formula & symmetry & case & method & remark & result & observed \\
\hline
FeNi$_3$Be$_2$ intermetallic & P4/mmm, no. 123 & - & r2SCAN & - & mass per unit volume 7.27 g/cm³; energy above the lowest-energy combination of other phases 12 meV/atom; energy of cohesion 4.70 eV/atom; density of states at the Fermi level 0.33 per eV per atom & - \\
cesium molybdenum nitride (Cs$_3$Mo$_2$N$_5$) & I4$_1$, no. 80 & - & r2SCAN & - & mass per unit volume 4.77 g/cm³; energy above the lowest-energy combination of other phases 27 meV/atom; energy of cohesion 4.28 eV/atom & - \\
yttrium cobalt germanide (YCo$_2$Ge$_2$) & I4/mmm, no. 139 & - & r2SCAN & - & mass per unit volume 7.40 g/cm³; energy above the lowest-energy combination of other phases -67 meV/atom; energy of cohesion 4.82 eV/atom; density of states at the Fermi level 0.49 per eV per atom & - \\
As1 Cu1 Ge1 S1 & Pmn2$_1$, no. 31 & - & r2SCAN+rVV10 & - & shear modulus of elasticity 40 GPa; Young's modulus E 102 GPa & - \\
B2 Ni1 O6 Zr1 & R$\bar{3}$, no. 148 & - & r2SCAN+U & - & net magnetic moment μ 0.00 Bohr magnetons per atom & - \\
titanium vanadium carbide (Ti$_2$V$_3$C$_4$) & C2/m, no. 12 & - & r2SCAN & - & net magnetic moment μ 0.00 Bohr magnetons per atom & - \\
iron titanium oxide (Fe$_9$Ti$_3$O$_{16}$) & P$\bar{1}$, no. 2 & - & r2SCAN+U & - & shear modulus of elasticity 55 GPa; Young's modulus E 150 GPa & - \\
potassium sulfocyanate (KSCN) & Pbcm, no. 57 & (112)-oriented surface & r2SCAN & - & valence band maximum below the vacuum level 5.62 eV & - \\
scandium selenide (Sc$_5$Se$_6$) & C2/m, no. 12 & - & r2SCAN & - & equilibrium crystal shape (ECS) elongation 1; particle flatness (Wulff model) 1; Wulff area ratio A$_{hkl}$/A$_{total}$ for the dominant form 67 %; average surface energy γ$_{avg}$ of the Wulff particle 0.498 J m⁻²; E$_f$ of a 5 nm nanoparticle -1.840 eV/atom; degree of sphericity of the equilibrium crystal habit 0.81 & - \\
barium gadolinium molybdenum oxide (Ba$_2$GdMoO$_6$) & I4/m, no. 87 & - & r2SCAN & - & net magnetic moment μ 0.80 Bohr magnetons per atom & - \\
As2 Ba1 O8 Sn1 & C2/m, no. 12 & - & HSE06 with spin-orbit coupling where it matters, at 300 K & - & electron density-of-states effective mass (HSE06) 0.47 m_0 & - \\
scheelite calcium wolframate & - & put: acceptor, on: cation, density: 19, kelvin: 700, level: ddrsh & the equilibrium of acceptors and holes (r2SCAN, with DD-RSH-CAM's dopant levels and band edges) & - & log₁₀(p/cm⁻³) at 700 K 2.9; Fermi level relative to the VBM at 700 K 2.54 eV & - \\
Ca3Ga3TaSi2O14 & P321 & - & HSE06 & - & net magnetic moment μ 0.00 Bohr magnetons per atom & - \\
Ag8 Ge3 S8 Se4 Sn1 & Cm, no. 8 & - & r2SCANh & - & theoretical E$_g$ (with SOC) 1.36 eV; mass per unit volume 5.10 g/cm³; energy above the lowest-energy combination of other phases 13 meV/atom & - \\
Ba2 F2 Fe2 O1 S2 & I4/mmm, no. 139 & carriers: holes & HSE06 & without spin-orbit coupling & minimum effective mass of holes over all directions at the HSE06 level 5.34 m_0; assured hole DOS mass m$_{dh}$ calculated with the HSE06 hybrid functional 11.13 m_0; N$_v$*K* for holes (HSE06) 2.4; assured HSE06 complexity factor for holes 2.3; smallest HSE06-calculated vertical energy distance from the hole band to the next band near the VB edge 0.00 eV & - \\
Cu3Au-type PaIr$_3$ & - & (110)-oriented surface & r2SCAN & - & E$_{vac}$ − E$_F$ 4.00 eV & - \\
Lu1 O6 Sb1 Sn1 & P312, no. 149 & - & an optimally tuned hybrid with spin-orbit coupling & - & theoretical band gap 5.62 eV & - \\
RbNdTe4 & P4/nbm, No. 125 & - & r2SCAN+rVV10 & - & mass per unit volume 5.65 g/cm³; energy above the lowest-energy combination of other phases -1 meV/atom & - \\
OsAsSe & P21/c & - & r2SCAN & - & mass per unit volume 10.68 g/cm³; energy above the lowest-energy combination of other phases 23 meV/atom; energy of cohesion 4.80 eV/atom & density = 10.77 g/cm³ (arsenopyrite type, 298 K, X-ray density) \\
Rb7KNa4Ce4F24 & P1 & - & r2SCAN+U & - & mass per unit volume 3.96 g/cm³; energy above the lowest-energy combination of other phases 38 meV/atom & - \\
Bi4 Se7 Si1 & P$\bar{3}$m1, no. 164 & - & HSE06 & - & theoretical band gap 0.80 eV & - \\
VZn6 & R-3 & (3-1-21) surface & r2SCAN+rVV10 & - & E$_{vac}$ − E$_F$ 4.43 eV & - \\
chalcopyrite ZnGeP2 & I-42d & - & G0W0@r2SCAN (with r2SCAN's spin-orbit coupling added) & - & theoretical smallest direct gap from G0W0 with spin-orbit coupling 2.10 eV; theoretical ΔE$_g$ (direct minus fundamental, SOC-corrected G0W0) 0.11 eV & - \\
hafnium copper germanide (Hf$_3$Cu$_2$Ge$_3$) & Cmcm, no. 63 & - & a learned potential, on slabs that it relaxed and DFT didn't & - & average surface energy of the equilibrium crystal shape from slabs relaxed with a machine-learned potential rather than DFT 1.87 J m⁻²; relative area of the predominant {hkl} family on the equilibrium crystal shape (ECS), from MLIP-optimized slabs without DFT reoptimization 23.7 %; flatness of the Wulff construction from slabs optimized with a machine-learned interatomic potential and not with DFT 1.09; elongation of the Wulff polyhedron based on surface slabs relaxed by a machine-learned force field instead of DFT 1; Wulff shape sphericity (MLIP-relaxed slabs, no DFT relaxation) 0.95 & - \\